HSE06 gives Cd2Pb4Se5Te (P-3m1, No. 164) ((0001)-plane biaxial strain: -0.75%) a lattice strain Δd/d_0 of the (0001) planes of 0.739 %.
r²SCAN gives Hg2Cd2MgTe5 (R3m, No. 160) ((0001)-plane biaxial strain: +2%) a lattice strain Δd/d_0 of the (0001) planes of -1.579 %.
r²SCAN gives MAX-phase GaNb2C ((0001)-plane biaxial strain: -1.5%) a lattice strain Δd/d_0 of the (0001) planes of 1.452 %.
r²SCAN+D3(BJ) predicts that VWS3Se (P3m1, No. 156) ((0001)-plane biaxial strain: +1%) has a lattice strain Δd/d_0 of the (0001) planes of -0.384 %.
r²SCAN gives Al2InNAs2 (P3m1, No. 156) ((0001)-plane biaxial strain: -1%) a lattice strain Δd/d_0 of the (0001) planes of 0.502 %.
r²SCAN predicts that Pb2GeSn (P3m1, No. 156) ((0001)-plane biaxial strain: -1.6%) has a lattice strain Δd/d_0 of the (0001) planes of 0.887 %.
HSE06 predicts that ScInS2 (P63/mmc) (-1.5% biaxial strain in the (0001) plane) has a lattice strain Δd/d_0 of the (0001) planes of 0.712 %.
r²SCAN predicts that Ge4C (R3m, No. 160) ((0001)-plane biaxial strain: +3%) has a lattice strain Δd/d_0 of the (0001) planes of -0.960 %.
r²SCAN predicts that PtLaSbO6 (P312, No. 149) ((0001)-plane biaxial strain: -0.8%) has a lattice strain Δd/d_0 of the (0001) planes of 0.999 %.
r²SCAN gives NiCoHfSi3 (R3m, No. 160) ((0001)-plane biaxial strain: +0.5%) a lattice strain Δd/d_0 of the (0001) planes of -0.451 %.
r²SCAN predicts that GaAlBP3 (P3m1) (+1.5% biaxial strain in the (0001) plane) has a lattice strain Δd/d_0 of the (0001) planes of -0.590 %.
r²SCAN predicts that ZnMgSeTe (R3m, No. 160) ((0001)-plane biaxial strain: -0.8%) has a lattice strain Δd/d_0 of the (0001) planes of 0.539 %.